Simulation summary

## InGaZnO4 (amorphous, quench rate = 270 K/ps), In atom (neighbours O at 2.06, 2.11, 2.20, 2.20, 2.44 and 2.45 Å; nearest metal Zn at 2.98 Å; 2.29 Å from the defect) at an O vacancy (charge +1; the missing O was bonded to 1 In, 1 Ga and 2 Zn; nearest metals Ga at 1.8 Å, Zn at 2.1 Å, In at 2.3 Å, Zn at 2.7 Å and Ga at 3.5 Å)
DFT (r2SCAN) results
remark: a learned potential made the glass; it may ionize in a larger cell; this form is never the stable one in HSE06
spin-up minus spin-down s-electron count in the atomic PAW sphere: 0.005 electrons
p contribution to the atom's net spin in its projector augmented-wave (PAW) sphere: 0.005 electrons
d component of the site-projected spin magnetisation (PAW sphere): 0.001 electrons

## dried amorphous SiO2 with 1.4 × 10¹⁴ free OH/cm² and strained, exposed surface Si, SiCl4 adsorbed, 1.45 nm² of surface per supercell
r2SCAN+rVV10 results
remark: one patch of a glass that a learned potential made; the slab has a lower form
closest Cl···H contact, Cl of the molecule to H of the surface: 2.41 Å
net Bader charge of the adsorbed molecule: 0.03 e

## clean Cu(111), trimethylaluminium adsorbed on a full inhibitor layer of acetic acid (bound by AcOH → C2H3O2* + ½ H2; 6.7 per nm²), 1.48 nm² of surface per supercell
r2SCAN+rVV10 results
smallest separation between an Al atom of the molecule and an C atom of an inhibitor: 3.13 Å
height of the precursor Al atom above the topmost heavy atom of the undisturbed layer: 2.8 Å
net Bader charge of the adsorbed molecule: 0.01 e

## clean TiN(100), reaction [C5H4N]* + Ru(tmm)(CO)3 → [C5H4N]Ru(tmm)(CO)2* + CO (Ru(tmm)(CO)3 = tricarbonyl(trimethylenemethane)ruthenium) at a full inhibitor layer of pyridine (bound by pyridine → C5H4N* + ½ H2; 4.5 per nm²), less one molecule per cell,, lateral cell area 1.78 nm², under 10 Pa of gas
transition-state theory on optB88-vdW//r2SCAN+rVV10 results
remark: not checked against measurements; from a constrained structure, not a true saddle; with estimated vibrations
decadic logarithm of the rate coefficient in s⁻¹ for reaction out of the adsorbed state at 250 °C: -33.8

## Mn at the Σ5 (310)[001] symmetric tilt boundary in body-centred cubic Mo, occupying Mo lattice sites, 6.37 solutes per nm²
PBEsol + Landauer transport results
remark: the same calculation in r2SCAN missed its lab check on pure metals' clean boundaries; the functionals differ widely on the added resistance; what a magnetic solute adds depends strongly on the functional; the functionals differ on the solute's moment; may not be converged
spin-up specific resistance: 1.72 fΩ m²
RA of the spin-down channel alone: 1.32 fΩ m²

## clean Ru(0001), methoxo(methyl)bis(methylcyclopentadienyl)hafnium adsorbed on a full inhibitor layer of ethanol (bound by EtOH → C2H5O* + ½ H2; 5.7 per nm²), less one molecule per cell,, 1.57 nm² of surface per supercell
transition-state theory on optB88-vdW//r2SCAN+rVV10 results
remark: not checked against measurements; with estimated vibrations
150 °C rate constant for desorption as the intact molecule, as log10(k/s⁻¹): 10.0
250 °C rate constant for desorption as the intact molecule, as log10(k/s⁻¹): 11.7
350 °C rate constant for desorption as the intact molecule, as log10(k/s⁻¹): 12.8

## Bi substitutional at the Ga site of freestanding single-layer GaSe
rev-vdW-DF2 results
remark: its spin or shape changed in this method; such values missed their lab check
(0/1-) charge transition level above the VBM: 2.13 eV
(0/1-) charge transition level below the CBM: -0.27 eV
ε(0/-1) vs. vacuum: -3.89 eV
(1-/2-) charge transition level above the VBM: 2.72 eV
(1-/2-) charge transition level below the CBM: -0.85 eV
ε(-1/-2) vs. vacuum: -3.30 eV

## aqueous Si-Si bond oxidation reaction SiH2(OH)-SiF3 + H2O2 (cluster model of silicon), stepwise oxidation mechanism, 3 additional explicit waters, etchant concentration 1 mol/L
r2SCAN-D4/SMD//B3LYP-D4 results
remark: this method missed its lab check; the change with temperature is unreliable
decadic logarithm of the Eyring–Polanyi rate per bond in s⁻¹ at 80 °C with etchant at 1 mol dm⁻³: 8.8